AuCuSn2 [P-6m2], (11-20) surface, 6.5 Å film
functional: DFT (PBE)
density of states within about 0.2 eV of the Fermi energy: 0.455 states/eV per atom

Zr2NbN3 [P-3m1], (10-10) surface, 5.6 Å film
functional: DFT (PBE)
density of states within about 0.2 eV of the Fermi energy: 0.680 states/eV per atom

MnSb, (11-20) surface slab, about 8 Å thick, with Pt for the outermost Mn
functional: DFT (PBE)
density of states within about 0.2 eV of the Fermi energy: 0.613 states/eV per atom
electron spin polarization in an energy window around EF: -16.15 %
maximum atom-resolved spin moment: 2.435 μB

trigonal HfZrTiN3 [P3m1], (11-20)-oriented surface, 7.8 Å film
functional: optB88-vdW
density of states within about 0.2 eV of the Fermi energy: 0.526 states/eV per atom

trigonal TaNbN [P3m1], (11-20)-oriented surface, 7.8 Å film
functional: BLYP
density of states within about 0.2 eV of the Fermi energy: 0.624 states/eV per atom

MnP-type NiSi [Pnma], (001)-oriented surface, 11.0 Å film
functional: r2SCAN+rVV10
density of states within about 0.2 eV of the Fermi energy: 0.347 states/eV per atom

NiAs-type NiBi, (10-10)-oriented surface, 10.7 Å film
functional: DFT (PBE)
remark: doubtful: the k-mesh, or the interpolation on it, may be too coarse
density of states within about 0.2 eV of the Fermi energy: 0.687 states/eV per atom

RuPdZnPb [P4mm], (110) surface, 11.4 Å film
functional: DFT (PBEsol)
density of states within about 0.2 eV of the Fermi energy: 0.603 states/eV per atom

monoclinic TiNbCu2 [P2/m], (100)-oriented surface, 4.8 Å film
functional: DFT (PBEsol)
density of states within about 0.2 eV of the Fermi energy: 1.369 states/eV per atom

tetragonal TiCoNiSi6 [I4mm], (100)-oriented surface, 7.2 Å film
functional: DFT (PBE)
density of states within about 0.2 eV of the Fermi energy: 0.413 states/eV per atom

Ba2P [R-3m]
functional: WC
density of states within about 0.2 eV of the Fermi energy: 0.537 states/eV per atom
mean Fermi velocity ⟨vF⟩: 3.549 10⁵ m/s

orthorhombic WCrGe2Si2 [Amm2], (010)-oriented surface, 9.1 Å film
functional: DFT (PBE)
remark: doubtful
density of states within about 0.2 eV of the Fermi energy: 0.792 states/eV per atom

rhombohedral TaSTe [R3m]
functional: DFT (LDA)
density of states within about 0.2 eV of the Fermi energy: 0.902 states/eV per atom
mean Fermi velocity ⟨vF⟩: 2.325 10⁵ m/s

monoclinic TaSn3Se8 [C2/m], 2D sheet, 2 layers
functional: r2SCAN+D3(BJ)
remark: doubtful
density of states within about 0.2 eV of the Fermi energy: 0.230 states/eV per atom

IrNiGeSi [Pmm2], (110) surface, 6.8 Å film
functional: DFT (LDA)
density of states within about 0.2 eV of the Fermi energy: 0.437 states/eV per atom

TaNbC, (11-20) surface slab, about 9 Å thick, with W for the outermost Ta
functional: DFT (PBEsol)
density of states within about 0.2 eV of the Fermi energy: 0.743 states/eV per atom